Simulation summary

* Zr6C3O2 (C2/m), neutral C monovacancy (site 1 of 2), 33-atom simulation cell, with respect to the elemental phases: HSE (remark: doubtful: it includes the strain energy of another functional's geometry) E_f 3.04 eV
* BaYAgS2Se (Cmcm), neutral Se vacancy, 36-atom cell, from the pure elements: r²SCAN E_f 2.55 eV
* TeO2 (Ima2): HISS calculated band gap 4.60 eV [measured: TeO2 (amorphous): optical gap = 3.79 eV (bulk glass)]
* AgAuSn (F-43m), neutral Sn monovacancy, supercell size: 24 atoms: GGA-PBEsol electronic density of states near the Fermi level (within about 0.4 eV) 0.413 states/eV per atom